Simulation summary

Formula, Symmetry, Theory, Tuned share of exact exchange at short range [%], Spread of the Wannier function that it's tuned on [Å²]
AgPt2Se2S2, P2/m, an optimally tuned hybrid (PBE-based), 22.8, 2.58
AgCuCdSiTe4, I-4, an optimally tuned hybrid (PBE-based), 31.3, 3.26